DFT results

HSE06 hybrid DFT run on Ga dangling bond (backed by three N) with added O near the interface of SiO2 on the polar faces of GaN, 0.6 Å from the SiO2/Ga-face GaN(0001) interface (interface 1), on the GaN side (remark: one site in one model; the passivant also bonds to other atoms) finished: total spin magnetisation in charge state -1 = 0.00 Bohr magnetons, d_min of the O atom (bond to Ga, q = -1) = 1.947 Å, IAO partial charge on O (charge state -1) = -0.76 e
RPBE//rev-vdW-DF2 run on reaction H2* → 2 H* on Si-terminated C54-TiSi2(111) precovered with 8.8 Si per nm², cell cross-section 1.36 nm^2 (remark: DFT didn't follow the whole path) finished: activation energy (E_a) relative to the adsorbed reactant state = 1.00 eV, reverse activation barrier from the separately adsorbed products = 1.27 eV, TS energy vs. gas-phase reactant = 1.02 eV
transition-state theory on r2SCAN+rVV10 run on a-HfO2 with a surface OH coverage of 6.7 per nm², reaction O-[C3H9Si]* + HfCpCl3 → O-Hf(C5H5)Cl2* + [C3H9Si]Cl (HfCpCl3 = trichloro(cyclopentadienyl)hafnium) at a full inhibitor layer of (dimethylamino)trimethylsilane (bound by SiMe3(NMe2) + H* → SiC3H9* + C2H7N; 2.5 per nm²), 1.19 nm² periodic slab, gas held at 10 Pa (remark: not checked against measurements; from a constrained structure, not a true saddle; one patch of a glass that a learned potential made; the products lie above the transition state; with estimated vibrations) finished: log10 of the net rate per site in s⁻¹ at 150 °C, for this reaction in the absence of competing ones = -1.5, log10 of the net rate per site in s⁻¹ at 250 °C, for this reaction in the absence of competing ones = -1.6, log10 of the net rate per site in s⁻¹ at 350 °C, for this reaction in the absence of competing ones = -1.6
harmonic transition-state theory on rev-vdW-DF2 run on *Si(CH3)(OC(CH3)(CHC(CH3)(O))) → *SiOC(CH3)(CHC(CH3)(O)) + *CH3 step on ruthenium (0001) (remark: this method missed its lab check on barriers) finished: log10 of the rate constant of the forward reaction in s⁻¹ at 200 °C = -1.9, log10 of the rate constant of the forward reaction in s⁻¹ at 300 °C = 0.7, log10 of the rate constant of the forward reaction in s⁻¹ at 400 °C = 2.5, log10 of the site-normalized backward rate constant in s⁻¹ at unit coverages, 300 °C = 3.4